compound & system & theory & remark & core-level W 4f7/2 binding-energy shift (relative to W bonded to 6 F in gaseous WF6, after adding the adsorbate-free surface's work function) [eV] \\
\hline
bare Cu(100) & W atom (in Cl4W; bonded to 4 Cl, and to 3 Cu of the surface) of the adsorbed product of the step WCl5 → WCl4* + Cl*, coverage 0.99 per nm² & PBEsol ΔSCF on r2SCAN+rVV10 geometries & not checked against measurements; may be in another magnetic state; the product may have lower forms; less sure for a transition metal in a compound & -8.83 \\